tetragonal TaMoVO₆(100) in P4̄2₁m, #113, thickness t = 4.8 Å / DFT (PBEsol) / near-Fermi-level density of states (DOS, window half-width ≈ 0.2 eV) 0.445 states/eV per atom / spin polarization around the Fermi energy 25.70 %
monoclinic Al₃Ga₄N₇ in Cm, #8, neutral point defect Al_Ga (site 4 of 4), 28-atom cell, chemical potentials of the pure elements / DFT (PBEsol) / E_f -1.7 eV
LaAgF4 in P4/mmm, (101) surface, 9.9 Å film / HISS / calculated band gap Eg 5.7 eV
tetragonal Al₂Ru₃Ta(110) in P4/mmm, #123, thickness t = 4.3 Å / DFT (PBEsol) / surface energy σ 2.7 J m-2
hexagonal AlRuZr₄C₂(112̄0) in P6̄m2, #187, thickness t = 6.5 Å / DFT-LDA (remark: doubtful: it includes the strain energy of another functional's geometry) / surface energy σ 2.2 J m-2
Sn3GeSi8 in P3m1, neutral Sn vacancy (next to 3 Ge and 1 Sn), 48-atom cell, from the pure elements / AM05 (remark: doubtful: it includes the strain energy of another functional's geometry) / E_f 1.5 eV
tetragonal SrBaCs₂Te₂F₂ in P4mm, #99 / DFT (PBEsol) / Hill-averaged shear modulus GH 7.59 GPa / Young's modulus E in the Hill approximation 20.83 GPa / largest normal-mode wavenumber at the simulation cell's Brillouin-zone center 231.9 1/cm / ν_VRH 0.371
Hf7TiC8 in C2/m / r2SCAN meta-GGA / a-axis length 11.29 Å / lattice constant b 6.518 Å / c-axis length 5.641 Å
cubic InZnScY(110) in F4̄3m, #216, thickness t = 10.0 Å / r2SCAN meta-GGA / near-Fermi-level density of states (DOS, window half-width ≈ 0.2 eV) 0.856 states/eV per atom
tetragonal GaAgMg₂Se₄(100) in I4̄2m, #121, thickness t = 14.9 Å / r2SCAN+rVV10 / E_vac − E_VBM 6.1 eV
monoclinic SnAg₅Se₆ in C2/m, #12 / DFT (PBEsol) / near-Fermi-level density of states (DOS, window half-width ≈ 0.4 eV) 0.423 states/eV per atom
hexagonal SnV₄C₂Se(112̄0) in P6̄m2, #187, thickness t = 6.2 Å / SevenNet-l3i5 (machine-learned potential) / surface energy σ 1.7 J m-2
Sr3Al2Si2 in Immm, (010) surface, 7.1 Å film / r2SCAN meta-GGA / near-Fermi-level density of states (DOS, window half-width ≈ 0.2 eV) 0.568 states/eV per atom
SrB2C2 in I4/mcm, (101) surface, 8.9 Å film / HSE06 hybrid DFT / calculated band gap Eg 1.1 eV
tetragonal Ni₄Co₃Mo(100) in I4/mmm, #139, thickness t = 3.5 Å / HSE06 hybrid DFT (remark: doubtful: it includes the strain energy of another functional's geometry) / surface energy σ 2.0 J m-2
tetragonal Nb₃O₂N in P4/mmm, #123 / rev-vdW-DF2 / near-Fermi-level density of states (DOS, window half-width ≈ 0.4 eV) 0.253 states/eV per atom
orthorhombic CaF₂ in Pnma, #62 / DFT (PBEsol) / calculated band gap Eg 7.7 eV [expt.: CaF2 (Fm-3m): band gap 12.1 eV]
TaNi3Pd3Al in Fmm2 / SOGGA / near-Fermi-level density of states (DOS, window half-width ≈ 0.4 eV) 0.309 states/eV per atom
rhombohedral Zn₂AgBa(112̄0) in R3̄m, #166, thickness t = 9.0 Å / r2SCAN meta-GGA / calculated band gap Eg 0.0 eV
tetragonal Cu₃MnSr₂As₄ in P4̄m2, #115 / HSE12s (remark: not the ground state) / near-Fermi-level density of states (DOS, window half-width ≈ 0.4 eV) 0.122 states/eV per atom / spin polarization around the Fermi energy 20.00 % / maximum spin magnetic moment on a single atom 4.575 Bohr magnetons
orthorhombic VNbO₅ in Pmn2₁, #31, point defect Mo_Nb, 25% Mo-doped / DFT (PBEsol) (remark: doubtful: differences from other cells or methods may come from unequal k-meshes, smearings or other settings) / maximum spin magnetic moment on a single atom 0.403 Bohr magnetons
Y2ZnAl in P4/mmm / vdW-DF2 / near-Fermi-level density of states (DOS, window half-width ≈ 0.4 eV) 0.680 states/eV per atom
MoWGe₄, (110)-oriented slab, approximately 9 Å thick, with Ti on the outermost Mo sites / PBEsol+DMFT / largest screened d-shell local moment in the paramagnetic phase 0.406 Bohr magnetons / highest instantaneous on-site magnetic moment of the d electrons 1.738 Bohr magnetons / effective mass enhancement 1.118
KN3 in R-3m, (11-20) surface, 8.3 Å film / optB88-vdW / E_vac − E_VBM 4.9 eV
MgTiTa in P4/nmm, Al substituting for Mg, 5.56% Al / r2SCAN meta-GGA / a-axis length 3.288 Å / c-axis length 10.58 Å / mean dopant-site bond length (CN = 13) 3.102 Å / change in cell volume per atom -0.809 %
TiMo8 in C2/m, (100) surface, 12.0 Å film / HSE06 hybrid DFT / calculated band gap Eg 0.0 eV
SrCaPb4Sn2Te8 in I4/mmm / HLE17 / electron effective mass 0.27 m0
tetragonal IrY₂Si₂(100) in P4/mbm, #127, thickness t = 12.9 Å / HISS+SOC (remark: doubtful: it includes the strain energy of another functional's geometry) / surface energy σ 1.7 J m-2
monoclinic Al₂InNiRh₂Hf₃ in Cm, #8 / WC / near-Fermi-level density of states (DOS, window half-width ≈ 0.4 eV) 0.493 states/eV per atom
cubic AgF₃ in Im3̄, #204, neutral point defect Cuᵢ, 32-atom supercell / r2SCAN meta-GGA / near-Fermi-level density of states (DOS, window half-width ≈ 0.4 eV) 0.223 states/eV per atom
rhombohedral BiTi₄Sb₃ in R3, #146 / DFT (PBEsol) / near-Fermi-level density of states (DOS, window half-width ≈ 0.4 eV) 0.625 states/eV per atom / energy of mixing ΔE_mix (reference states: TiBi and TiSb, both in space group P213) 6.211 meV atom⁻¹
Ag3Cu in P4/nmm, (001) surface, 15.3 Å film / r2SCAN meta-GGA / work function φ 4.1 eV